Calculated properties

compound	case	functional	remark	relaxed depth of the Ar that stays (below the host's highest atom, negative above it) [Å]	distance from the Ar that stays to the nearest O atom (after relaxing) [Å]	number of the slab's bonds left broken (between the atoms that remain, after relaxing)	number of new bonds in the slab (between the atoms that remain, after relaxing)
a-SiO<sub>2</sub> (free OH areal density 1.4 nm⁻²)	one impact of a neutral 50 eV Ar atom, incident at 55° from the normal, on a line that passes 1.36 Å from O 3.6 Å below the top and 1.60 Å from O 4.2 Å below the top, slab at 0 K	r²SCAN molecular dynamics	not checked against measurements; a longer run might end differently; one trajectory, not a mean; a learned potential made the glass	0.2	3.50	4	4